Calculated properties

compound  symmetry  case  functional  remark  result
La8PtAu2  -  (110) surface slab, approximately 10 Å thick, indexed in the ordered unit cell, with Y on the outermost La sites  vdW-DF3-opt2  -  vacuum work function 3.22 eV
hexagonal Nb4WC2N3  P-6m2, #187  neutral Nb-on-W antisite defect, 40-atom simulation cell  r²SCAN  -  N(E) within ~0.4 eV of EF 0.321 states/eV per atom
hexagonal TiIrGe  P-62m, #189  -  PBEsol+DMFT  -  maximum dynamically screened moment of a d shell in the paramagnetic state 0.160 Bohr magnetons; largest instantaneous d-shell moment m_inst 1.603 Bohr magnetons; quasiparticle mass renormalization 1.151
tetragonal Sc2FeAl4Ge2(100)  I4/mmm, #139  film thickness 6.0 Å  EV93  -  N(E) within ~0.2 eV of EF 0.628 states/eV per atom
CaGe3S4  Pm  neutral Ca vacancy, 32-atom cell, from the pure elements  LDA  doubtful: it includes the strain energy of another functional's geometry  defect formation energy 5.35 eV
AlN  -  Ag atom occupying an Al lattice site, substitution level 1/36  LDA  doubtful: it includes the strain energy of another functional's geometry  substitutional energy 8.01 eV
CuInS2  -  (010) surface slab, approximately 8 Å thick, indexed in the ordered unit cell, with Te on the outermost S sites  HISS  -  calculated direct band gap 2.277 eV
orthorhombic Ga2Al2P3Sb  Amm2, #38  neutral P vacancy (site 2 of 2), 32-atom supercell, referenced to the pure elements  r²SCAN  -  defect formation energy 4.16 eV